Computed values

| Formula | Symmetry | Functional | Result |
|---|---|---|---|
| Ca2NbPt3Si4 | P-4m2, No. 115 | r²SCAN | interband ε2 (0.5 eV) 51; interband ε2 (0.75 eV) 38; interband ε2 (1 eV) 28; interband ε2 (1.25 eV) 28; interband ε2 (1.5 eV) 24; interband ε2 (2 eV) 24 |
| LaYMg6 | R-3m | r²SCAN | interband ε2 (3 eV) 7.8; interband ε2 (5 eV) 5.0 |
| Sr2CuAuSb2 | P-6m2 | r2SCAN+rVV10 | interband ε2 (3 eV) 9.8; interband ε2 (5 eV) 5.5 |
| ScIr4Ga3 | P4/mmm, No. 123 | r²SCAN | interband ε2 (0.5 eV) 77; interband ε2 (0.75 eV) 43; interband ε2 (1 eV) 19; interband ε2 (1.25 eV) 14; interband ε2 (1.5 eV) 14; interband ε2 (2 eV) 17 |
| Nb5Ga2Al | I4/mcm | r²SCAN | interband ε2 (0.5 eV) 50; interband ε2 (0.75 eV) 32; interband ε2 (1 eV) 35; interband ε2 (1.25 eV) 34; interband ε2 (1.5 eV) 26; interband ε2 (2 eV) 21 |
| ScMnPd2 | P4/mmm | r²SCAN | interband ε2 (0.5 eV) 32; interband ε2 (0.75 eV) 22; interband ε2 (1 eV) 28; interband ε2 (1.25 eV) 25; interband ε2 (1.5 eV) 18; interband ε2 (2 eV) 14 |
| LaFe2Ni3 | P6/mmm, No. 191 | r²SCAN | interband ε2 (3 eV) 14; interband ε2 (5 eV) 6.8 |
| ScIr2Al | P4/mmm | r²SCAN | interband ε2 (3 eV) 9.9; interband ε2 (5 eV) 13 |
| CrTe2 | Cmce, No. 64 | r2SCAN+rVV10 | interband ε2 (3 eV) 9.1; interband ε2 (5 eV) 6.0 |
| Sc2MgPt4Al | P4/mmm, No. 123 | r²SCAN | interband ε2 (3 eV) 7.3; interband ε2 (5 eV) 9.6 |
| TiNbFe4 | F-43m, No. 216 | r²SCAN | interband ε2 (3 eV) 20; interband ε2 (5 eV) 8.3 |
| Y2Ni4CuGa3 | P-4m2, No. 115 | r²SCAN | interband ε2 (0.5 eV) 91; interband ε2 (0.75 eV) 59; interband ε2 (1 eV) 37; interband ε2 (1.25 eV) 25; interband ε2 (1.5 eV) 18; interband ε2 (2 eV) 16 |
| La3Pd2Sb4 | C2/m, No. 12 | r2SCAN+rVV10 | interband ε2 (3 eV) 12; interband ε2 (5 eV) 9.1 |
| Ba2Au2Zn3 | C2/m, No. 12 | r²SCAN | interband ε2 (3 eV) 7.2; interband ε2 (5 eV) 4.3 |
| LaAu2AlSn | P4/nmm, No. 129 | r²SCAN | interband ε2 (3 eV) 12; interband ε2 (5 eV) 7.0 |
| Sc2PdGa9 | P4/mmm | r²SCAN | interband ε2 (3 eV) 15; interband ε2 (5 eV) 9.0 |
| HfPd9Al2 | P4/mmm, No. 123 | r²SCAN | interband ε2 (0.5 eV) 56; interband ε2 (0.75 eV) 45; interband ε2 (1 eV) 24; interband ε2 (1.25 eV) 21; interband ε2 (1.5 eV) 26; interband ε2 (2 eV) 30 |
| YHfAu6 | Pmm2 | r²SCAN | interband ε2 (0.5 eV) 85; interband ε2 (0.75 eV) 53; interband ε2 (1 eV) 34; interband ε2 (1.25 eV) 25; interband ε2 (1.5 eV) 17; interband ε2 (2 eV) 14 |
| Pd6Cu2Au | Fmmm, No. 69 | r²SCAN | interband ε2 (0.5 eV) 59; interband ε2 (0.75 eV) 50; interband ε2 (1 eV) 40; interband ε2 (1.25 eV) 31; interband ε2 (1.5 eV) 24; interband ε2 (2 eV) 17 |
| MgCuAg | P4/nmm, No. 129 | r²SCAN | interband ε2 (0.5 eV) 90; interband ε2 (0.75 eV) 31; interband ε2 (1 eV) 17; interband ε2 (1.25 eV) 9.2; interband ε2 (1.5 eV) 4.6; interband ε2 (2 eV) 3.5 |
| In3Se4 | R-3m, No. 166 | r2SCAN+rVV10 | interband ε2 (0.5 eV) 0.00; interband ε2 (0.75 eV) 0.14; interband ε2 (1 eV) 3.7; interband ε2 (1.25 eV) 16; interband ε2 (1.5 eV) 6.0; interband ε2 (2 eV) 2.5 |
| Rh3InGa2 | P4/mmm, No. 123 | r²SCAN | interband ε2 (3 eV) 12; interband ε2 (5 eV) 5.6 |
| Nb5Cr4Ru | P4/mmm, No. 123 | r²SCAN | interband ε2 (0.5 eV) 56; interband ε2 (0.75 eV) 31; interband ε2 (1 eV) 30; interband ε2 (1.25 eV) 28; interband ε2 (1.5 eV) 30; interband ε2 (2 eV) 34 |
| Fe3PdN | Pm-3m | r²SCAN | interband ε2 (0.5 eV) 47; interband ε2 (0.75 eV) 37; interband ε2 (1 eV) 19; interband ε2 (1.25 eV) 23; interband ε2 (1.5 eV) 21; interband ε2 (2 eV) 16 |
| CuAu9In2 | P4/mmm | r²SCAN | interband ε2 (3 eV) 8.2; interband ε2 (5 eV) 5.0 |
| Y4BiSb2Se | P2/m, No. 10 | r2SCAN+rVV10 | interband ε2 (0.5 eV) 2.3; interband ε2 (0.75 eV) 0.85; interband ε2 (1 eV) 2.1; interband ε2 (1.25 eV) 4.6; interband ε2 (1.5 eV) 6.2; interband ε2 (2 eV) 8.5 |
| Ag2ZnGa3 | C2/m, No. 12 | r²SCAN | interband ε2 (0.5 eV) 161; interband ε2 (0.75 eV) 78; interband ε2 (1 eV) 46; interband ε2 (1.25 eV) 28; interband ε2 (1.5 eV) 24; interband ε2 (2 eV) 19 |
| CaSc2Ru | P4/mmm, No. 123 | r²SCAN | interband ε2 (0.5 eV) 35; interband ε2 (0.75 eV) 16; interband ε2 (1 eV) 25; interband ε2 (1.25 eV) 19; interband ε2 (1.5 eV) 17; interband ε2 (2 eV) 13 |
| LaPdGeP | P4/nmm | r²SCAN | interband ε2 (0.5 eV) 22; interband ε2 (0.75 eV) 10; interband ε2 (1 eV) 7.1; interband ε2 (1.25 eV) 6.8; interband ε2 (1.5 eV) 5.8; interband ε2 (2 eV) 7.9 |
| WRu6Al5 | Cmmm, No. 65 | r²SCAN | interband ε2 (0.5 eV) 41; interband ε2 (0.75 eV) 21; interband ε2 (1 eV) 14; interband ε2 (1.25 eV) 10; interband ε2 (1.5 eV) 9.2; interband ε2 (2 eV) 12 |
| Pd2AuGa | Fmmm | r²SCAN | interband ε2 (0.5 eV) 54; interband ε2 (0.75 eV) 56; interband ε2 (1 eV) 57; interband ε2 (1.25 eV) 52; interband ε2 (1.5 eV) 35; interband ε2 (2 eV) 25 |
| Y2Co3Al14 | P63/mmc | r²SCAN | interband ε2 (0.5 eV) 75; interband ε2 (0.75 eV) 53; interband ε2 (1 eV) 38; interband ε2 (1.25 eV) 41; interband ε2 (1.5 eV) 37; interband ε2 (2 eV) 29 |